With DFT (PBE), we obtain for Mo2RuNb [Fm-3m] a bulk modulus of 244 GPa.
With PET-OMAD-S (machine-learned potential), we obtain for SnSi7C8 [R3m] a bulk modulus of 199 GPa.